Crystal & Space group & Theory & K_0 [GPa] \\
\hline
Al3MnZrSc & #186 & r²SCAN & 100 \\
Li3InTe3 & Cmc21 & r2SCAN+rVV10 & 25 \\
Pd8Fe3 & #12 & r²SCAN & 184 \\
Ti2Hf3Sr4KON9 & #129 & r²SCAN & 114 \\
Er3TbBr6 & #10 & r2SCAN+rVV10 & 18 \\
BeCdSe2 & #122 & r2SCAN+rVV10 & 66 \\
TcTi5La6Sb5AsO36 & #5 & r²SCAN & 145 \\
Zr3P2S2 & #65 & r²SCAN & 100 \\
ScHfVMo3C6 & P-6c2 & r²SCAN & 295 \\
WVSb & #129 & r²SCAN & 73 \\
V2MgRb2Cs4PoO8 & #164 & r²SCAN & 25 \\
Sc6Rb2S9 & #162 & r²SCAN & 52 \\